A sheet of Hf2SSe3 was studied in HISS, where its valence band maximum below the vacuum level equals 6.6 eV. Within GGA-PBEsol, the (11-20) surface of SrCa2N2 (P-3m1) (5.9 Å film) is found to have a surface energy per unit area of 1.2 J/m^2. The (110) surface of BeH2 (I-42d) (13.9 Å film) was studied in r2SCAN meta-GGA, where its computed direct band gap equals 4.802 eV. The (010) surface of CaAg2ZnF8 (C2/m) (10.3 Å film) was studied in r2SCAN meta-GGA, where its average nearest-neighbor distance ⟨dNN⟩ equals 2.053 Å, its slab thickness between the outermost nuclei equals 9.245 Å and its shortest nearest-neighbor distance equals 1.904 Å. monoclinic CaPtGe (calcium platinum germanide) (P2₁/c) was studied in r2SCAN meta-GGA, where its lattice constant a equals 6.050 Å, its unit-cell edge length b equals 5.924 Å, its lattice parameter c equals 7.861 Å and its conventional unit-cell parameter β equals 117.9 deg. Within r2SCAN meta-GGA, the alpha′-InAg₃ (111) surface (9.6 Å slab) (remark: doubtful: the k-mesh, or the interpolation on it, may be too coarse) is found to have an average DOS within approximately ±0.2 eV of the Fermi level of 0.406 states/eV per atom. Within r2SCAN meta-GGA, the hexagonal intermetallic CrCo₃ (0001) surface (P6₃/mmc) (7.8 Å slab) (remark: doubtful: it includes the strain energy of another functional's geometry) is found to have a surface energy per unit area of 2.8 J/m^2. Within r2SCAN meta-GGA, the (10-10) surface of MgRuAs (P-62m) (5.8 Å film) is found to have a surface energy per unit area of 1.5 J/m^2. the D019 PtCo₃ (0001) surface (P6₃/mmc) (8.2 Å slab) was studied in HSE06 hybrid DFT, where its maximum spin magnetic moment on a single atom equals 2.281 μB. monoclinic intermetallic La₄RuAu (C2/c) was studied in r2SCAN meta-GGA, where its E_f equals -0.5 eV per atom. Zr2AuAg (I4/mmm) was studied in GGA-PBEsol, where its compression modulus equals 130 GPa. A neutral Co vacancy (next to 11 Co and 1 V) in VCo8 (I4/mmm) (27-atom cell) was studied in r2SCAN meta-GGA (remark: doubtful), where its average DOS within approximately ±0.4 eV of the Fermi level equals 0.784 states/eV per atom, its spin polarisation near the Fermi level equals -59.04 %, its M_tot per cell equals 33.45 μB and its maximum spin magnetic moment on a single atom equals 1.833 μB.